According to r²SCAN+rVV10, the Ni(100) (Fm-3m)/PrCd(100) (Pm-3m) interface has a W_sep of 3.37 J m⁻², a minimum atom–atom distance between film and substrate of 2.63 Å and a contact potential difference V_CPD of 2.17 eV. According to r²SCAN+rVV10, Mg2ScO3 (Immm) has a work of adhesion to Mg(0001) (r2SCAN+rVV10) of 1.44 J m⁻², an excess energy per unit area of the interface with magnesium (0001) at the r²SCAN+rVV10 level of -0.16 J m⁻² and an adhesion-to-cohesion ratio for contact with magnesium (0001) at the r²SCAN-rVV10 level of 1.02. According to r²SCAN+rVV10, P6/mmm YGa2(11-20) on Fd-3m C(110) has a minimum atom–atom distance between film and substrate of 2.04 Å. According to HSE06 + spin-orbit coupling, the In₀.₅Ga₀.₅As₀.₆₂₅P₀.₃₇₅/InₓAl₁₋ₓAs (x = 0.5) heterojunction grown on InP(001) has a conduction band offset ΔE_c (positive if lower in In₀.₅Ga₀.₅As₀.₆₂₅P₀.₃₇₅) of 0.320 eV, a valence band offset ΔE_v (positive if lower in In₀.₅Al₀.₅As) of 0.178 eV, a calculated energy gap of In₀.₅Ga₀.₅As₀.₆₂₅P₀.₃₇₅ of 0.931 eV and a calculated energy gap of In₀.₅Al₀.₅As of 1.43 eV. At the r²SCAN+rVV10 with HSE06 band edges level, a film of MoO₂(100) (P4₂/mnm) on BaTiO₃(100) (Amm2) (remark: this method failed a lab check: a barrier's change between two metals on one substrate) shows an E_c − E_F at the interface of 2.83 eV and an E_F − E_v at the interface of 0.684 eV. At the HSE06 + spin-orbit coupling level, the InₓAl₁₋ₓAs (x = 0.25)/AlₓGa₁₋ₓAs (x = 0.25) heterojunction grown on GaAs(001) shows a conduction band offset ΔE_c (positive if lower in In₀.₂₅Al₀.₇₅As) of 0.00930 eV, a valence band offset ΔE_v (positive if lower in Al₀.₂₅Ga₀.₇₅As) of -0.177 eV, a calculated energy gap of In₀.₂₅Al₀.₇₅As of 1.79 eV and a calculated energy gap of Al₀.₂₅Ga₀.₇₅As of 1.62 eV. At the r²SCAN+rVV10 level, R-3 CaMgC2O6(10-14) on F-43m AgI(111)A, fit 2 shows a W_sep of 0.395 J m⁻², a minimum atom–atom distance between film and substrate of 2.47 Å and a dipole potential step across the interface of -0.564 eV. According to r²SCAN+rVV10, the MnAl(201) (P4/mmm)/BaSiN₂(010) (Cmce) interface has a minimum atom–atom distance between film and substrate of 2.08 Å and a dipole potential step across the interface of 4.33 eV.